Q: What does r2SCAN meta-GGA give for Mg$_{3}$Pd$_{4}$Sn [I4/mmm, tetragonal]?
A: The E$_{f}$ is -0.69 eV per atom.

Q: What does r2SCAN meta-GGA give for CdGaON [Pca2$_{1}$, orthorhombic]?
A: The principal component of the electric field gradient at the cadmium site is -11.5 ×10²¹ V/m², the EFG asymmetry parameter η at the Cd site is 0.32, the principal component of the electric field gradient at the gallium site is 5.78 ×10²¹ V/m², the EFG asymmetry parameter η at the Ga site is 0.06, the Ga quadrupolar coupling constant C$_{Q}$ (absolute value) is 23.9 MHz and the highest nuclear quadrupole resonance frequency of gallium is 11.9 MHz.